Computed values

the clean Ir(111) surface after uptake of 15.7 F atoms/nm² (cell area 0.76 nm²) was studied in r²SCAN+rVV10 (remark: from a provisional projection), where its avg. ICOHP (Ir–Ir back bonds, intact), before modification, surface Ir binding 1 added F equals -1.53 eV and its back-bond strength as mean ICOHP after modification, intact Ir–Ir bonds of surface Ir bonded to 1 added F equals -1.46 eV.